Computed values

Crystal, System, Method, Remark, Result
Zn substituting for Ni at the Σ3 (111)[1-10] symmetric tilt grain boundary in CsCl-type NiAl, one solute atom per 0.57 nm², PBEsol, not checked against measurements, "solute binding energy at the most stable site relative to a substitutional site in bulk NiAl, negative if bound -0.50 eV"
cobalt on Al sites in the NiAl(110) / Ta-terminated WC-type TaN(0001) coincidence interface, "solute replacing the most compressed Al atom, one per 1.51 nm², 13:20 surface-cell coincidence, 16.1° rotation, strain on TaN 1.5% and -0.6%", r2SCAN, "not checked against measurements; an idealized interface, with no sites tried inside the TaN", energy change on moving the solute from a substitutional site in bulk NiAl to the segregation site -0.26 eV